(110) orthorhombic CoNiPt₂ surface (Pmm2), film thickness 6.5 Å by HSE06 → theoretical bandgap 0.00 eV
orthorhombic C₂HfSi (Pmc2₁), V_Si⁰ defect, 32-atom supercell, elemental reference states by revTPSS (remark: doubtful: it includes the strain energy of another functional's geometry) → energy of formation 4.41 eV